DFT results

HSE06 gives Pd2NiPtSi2 (space group Pmm2, no. 25) (3/3 superlattice) a density of states within about 0.4 eV of the Fermi level of 0.145 states/eV per atom.